Calculated properties

With PBEsol, we obtain for matlockite (PbFCl) (-4.5% strain along the [001] axis, no transverse cell relaxation) a mean nearest-neighbour (NN) spacing of 2.665 Å, a minimum first-shell distance around Pb of 2.497 Å and a first-shell Pb bond distance (max.) of 2.497 Å.

Calculations on AlNbO4 (space group P-4m2, No. 115) (using the ScNbO4 cell parameters) with PBE yield a mean nearest-neighbour (NN) spacing of 1.946 Å and an average nearest-neighbor distance at the 4-coordinate Al site of 1.954 Å.

Calculations on a sheet of InGaSe2 (+1.5% biaxial strain in its plane) with r2SCAN yield a mean nearest-neighbour (NN) spacing of 2.577 Å, a separation of the outermost nuclei along the surface normal of 5.015 Å, a minimum first-shell distance around Ga of 2.527 Å and a first-shell Ga bond distance (max.) of 2.623 Å.

With PBE, we obtain for FeCoAgPb (space group F-43m, No. 216) (using the FeCoCuPb cell parameters) a mean nearest-neighbour (NN) spacing of 2.679 Å and an average nearest-neighbor distance at the 8-coordinate Ag site of 2.679 Å.